Σ3 twist (110) grain boundary in Mo with O in hole 1 and O in hole 2 and O for its roomy atom / r2SCAN (our DFT code, relaxing) / energy of segregation per defect: -2.05 eV / grain boundary expansion: 1.14 Å / specific GB resistivity γ: 2.446 fΩ m²
a (20-21) grain boundary in Ru with C in hole 1 and C in hole 3 / PET-MAD (a learned potential) / energy of segregation per defect: -0.732 eV / GB energy: -0.155 J/m² / grain boundary expansion: 0.546 Å
Mo Σ7(123) GB doped with S at both interstitial site 1 and the tight substitutional site / r2SCAN (our DFT code, relaxing) / energy of segregation per defect: -2.31 eV / grain boundary expansion: 1.33 Å / specific GB resistivity γ: 1.319 fΩ m²
Σ27(115) grain boundary in Cu with C at interstitial site 1 in a 2-fold supercell / r2SCAN meta-GGA / energy of segregation per defect: -0.967 eV / GB energy: 0.338 J/m² / grain boundary expansion: 0.292 Å / specific GB resistivity γ: 0.3921 fΩ m²
a (10-15) grain boundary in Ru with O in hole 3 and S for its roomy atom and C for its tight atom / PET-MAD (a learned potential) / energy of segregation per defect: -0.921 eV / GB energy: 0.344 J/m² / grain boundary expansion: 0.894 Å
Σ19(116) grain boundary in W, second form, with B in hole 1 and B in hole 2 / PET-MAD (a learned potential) / energy of segregation per defect: -3.43 eV / GB energy: -0.727 J/m² / grain boundary expansion: 0.598 Å
a Σ3(112) grain boundary in Mo with its roomy atom taken out, in a 2-fold cell / LDA (VASP, on a learned potential's structure, mesh ang: 40) / energy of segregation per defect: -0.3 eV
a Σ3(112) grain boundary in Mo with O in hole 1 and S for its roomy atom, in a 3-fold cell / PET-MAD (a learned potential) / energy of segregation per defect: -1.36 eV / GB energy: -0.606 J/m² / grain boundary expansion: 0.599 Å
(10-11) ruthenium grain boundary containing a substitutional oxygen impurity at its compact site / PET-MAD (a learned potential) / energy of segregation per defect: -1.16 eV / grain boundary expansion: 0.687 Å
W Σ5(310) grain boundary with substitutional Si at the tight site / PET-MAD (a learned potential) / energy of segregation per defect: -0.398 eV / grain boundary expansion: 1.12 Å
Ru (10-13) grain boundary with S at interstitial site 1 and C at interstitial site 2 / PET-MAD (a learned potential) / energy of segregation per defect: -0.167 eV / GB energy: 0.383 J/m² / grain boundary expansion: 0.920 Å
Σ3(112) grain boundary in Mo with C at interstitial site 2 and substitutional S at the tight site, in a 2-fold supercell / r2SCAN meta-GGA / energy of segregation per defect: -0.862 eV / GB energy: -0.455 J/m² / grain boundary expansion: 0.809 Å / specific GB resistivity γ: 0.9023 fΩ m²
Σ3(112) grain boundary of molybdenum with solute C in interstice 1 / PET-MAD (a learned potential) / energy of segregation per defect: -1.33 eV / grain boundary expansion: 0.457 Å
Ru (20-23) grain boundary with O at interstitial site 1, substitutional S at the loose site and a vacancy at the tight site / LDA (Quantum ESPRESSO, on a learned potential's structure) / energy of segregation per defect: -2.31 eV / GB energy: -0.0278 J/m²
(10-13) grain boundary in Ru with S substituted at the small-volume site (2× supercell) / PET-MAD (a learned potential) / energy of segregation per defect: -0.0522 eV / GB energy: 0.604 J/m² / grain boundary expansion: 0.402 Å
a Σ5(210) grain boundary in Cu with its roomy atom taken out / PET-MAD (a learned potential) / energy of segregation per defect: -1.12 eV / grain boundary expansion: 0.230 Å